SrInP (P3m1) was studied in PET-OMAD-S (machine-learned potential), where its bulk modulus B equals 41 GPa.
Within PET-OMAD-S (machine-learned potential), CaCdZnS3 (Cm) is found to have a bulk modulus B of 56 GPa.
Within hybrid DFT (HSE06), Au1 Fe1 Pd2 (P4/mmm, no. 123) (remark: doubtful: it relaxed to a cell whose proportions differ from the given one's by over 8%) is found to have a bulk modulus B of 158 GPa.
Within DFT (PBEsol), Mg1 O4 S2 V2 (C2/m, no. 12) is found to have a bulk modulus B of 50 GPa.